Formula; System; Theory; Remark; Result
V_O close to the interface in SiO2/Si(001) model 2; 0.2 Å into the amorphous SiO2 from interface 1, at a site bonded to 2 Si; r²SCAN; "one site in one model; one charge is only metastable; not converged with the cell's size; the same calculation in HSE06 missed its lab check"; "Fermi energy relative to the Si VBM at which charge states +2 and +1 are equally stable -0.46 eV; Fermi energy relative to the Si VBM at which charge states +2 and 0 are equally stable -1.36 eV"
O vacancy near the interface of HfO2/SiO2 on Si(001); 1.1 Å into the amorphous HfO2 from interface 2, the first interface of SiO2 with HfO2, at a site bonded to 3 Hf; r²SCAN; "one site in one model; not converged with the cell's size; a lower structure may be missing; the same calculation in HSE06 missed its lab check"; Fermi energy relative to the Si VBM at which charge states +2 and 0 are equally stable 0.70 eV
an N vacancy near the interface of Si3N4 on Si(111); 5.1 Å into the amorphous Si3N4 from interface 2, at a site bonded to 3 Si; HSE06; "one site in one model; a metastable level; not converged with the cell's size; this method missed its lab check"; "Fermi energy relative to the Si VBM at which charge states 0 and -1 are equally stable 0.56 eV; distance of the (0/-1) trap level below E_C of Si 0.57 eV; ε(0/-1) − E_VBM, a-Si3N4 1.90 eV; (0/-1) charge transition level below the CBM of amorphous Si3N4 2.54 eV"
an O vacancy near the interface of Hf0.5Zr0.5O2/SiO2 on Si(001); 0.9 Å into the amorphous Hf0.5Zr0.5O2 from interface 3, the second interface of SiO2 with Hf0.5Zr0.5O2, at a site bonded to 1 Si + 2 Zr; TASK; "one site in one model; one charge is only metastable; the glass itself may hold the carrier; the same calculation in HSE06 missed its lab check"; "Fermi energy relative to the Si VBM at which charge states +1 and 0 are equally stable -0.51 eV; Fermi energy relative to the Si VBM at which charge states 0 and -1 are equally stable 1.14 eV"
an O vacancy with added 2 H near the interface of Si4O5N2 on Si(001); 0.3 Å into the amorphous Si4O5N2 from interface 1; HSE06; "one site in one model; a metastable level; the passivant doesn't stay bonded at the defect; this method missed its lab check"; Fermi energy relative to the Si VBM at which charge states +2 and +1 are equally stable 0.21 eV
oxygen vacancy near the interface of silicon (001) with Al2O3; 2.8 Å into the amorphous Al2O3 from interface 1, the upper (001) face of Si against Al2O3, at a site bonded to 3 Al; r²SCAN; "one site in one model; a nearby site is lower; a lower state of another sort isn't counted; a lower structure may be missing; the same calculation in HSE06 missed its lab check"; Fermi energy relative to the Si VBM at which charge states +2 and 0 are equally stable 0.57 eV
a Si dangling bond (backed by three Si) near the interface of ZrO2/SiO2 on Si(001); 0.7 Å into the Si from interface 4, the lower (001) face of Si against SiO2; r²SCAN; "one site in one model; one charge is only metastable; a lower electronic state wasn't relaxed; the same calculation in HSE06 failed its lab check"; Fermi energy relative to the Si VBM at which charge states +1 and 0 are equally stable -0.21 eV
near-interface H interstitial in HfO2/Si(001); 3.7 Å into the Si from interface 1, the upper (001) face of Si against HfO2, bonded to 2 Si at charge +1, bonded to 1 Si at charge -1; HSE06; "one site in one model; a metastable level; this method missed its lab check"; "Fermi energy relative to the Si VBM at which charge states +1 and 0 are equally stable 0.82 eV; distance of the (+1/0) trap level below E_C of Si 0.30 eV; ε(+1/0) − E_VBM, a-HfO2 3.04 eV; (+1/0) charge transition level below the CBM of amorphous HfO2 2.52 eV"